## LaLuAg2Cu2Zn6 (space group Imm2), +1.6% biaxial strain in the (010) plane, other dimensions held
HSEsol results
computed band gap: 0.00 eV

## monoclinic AuPO4 (gold(III) phosphate) (space group C2/c, No. 15)
r2SCAN meta-GGA results
computed band gap: 2.23 eV

## orthorhombic ordered Mo0.4W0.6C (space group Amm2, No. 38), same cell size and shape as Ta2W3C5
HSEsol+SOC results
computed band gap: 0.00 eV

## tetragonal NbMo5 (space group P4/mmm, No. 123)
BLYP results
computed band gap: 0.00 eV